Simulation summary

Q: What does HSE give for Co4Al3Ti (space group Im-3m, cubic)?
A: The average DOS within approximately ±0.4 eV of the Fermi level is 0.397 states/eV per atom and the maximum zone-centre vibrational frequency of the computational cell is 391.5 cm-1.

Task: estimate the GGA-PBEsol result for Si4GeC3 (space group P-43m, cubic).
Answer: average DOS within approximately ±0.4 eV of the Fermi level 0.180 states/eV per atom and enthalpy of mixing ΔH_mix from the F-43m end members SiC and SiGe 391.3 meV atom⁻¹

Q: What does HSE give for Al4GaZn3Fe4 (space group Imm2, orthorhombic)?
A: The average DOS within approximately ±0.4 eV of the Fermi level is 0.346 states/eV per atom.

Q: What does GGA-PBEsol give for WNb2CN2 (space group Pm, monoclinic)?
A: The average DOS within approximately ±0.4 eV of the Fermi level is 0.191 states/eV per atom.